Computed values

titanium nitride (100)/bismuth oxychloride (001) was studied in r2SCAN+rVV10 with HSE06 band edges (remark: this method failed a lab check: a barrier's change between two metals on one substrate), where its electron barrier equals -0.509 eV and its hole barrier equals 3.87 eV.
a magnesium iodide/HfSSe heterobilayer was studied in HSE06 with r2SCAN's spin-orbit shift, where its theoretical lower sheet's gap equals 1.41 eV and its theoretical upper sheet's gap equals 4.25 eV.
a Hf3Lu/amorphous zirconia gate stack was studied in r²SCAN (remark: a learned potential made the glass), where its work function of the parted electrode equals 3.43 eV and its unrelaxed work of separation equals 4.34 J/m².
Within r2SCAN+rVV10, silver pertechnetate (001) covered by hafnium dodecaboride (100) is found to have a shortest distance across of 1.36 Å and an interface dipole of -0.842 eV.